At the LDA level, tetragonal TaSiSb (space group P4/nmm, #129) (compare: mixture) shows a theoretical Kohn–Sham gap in the local-density approximation (LDA) of 0.00 eV.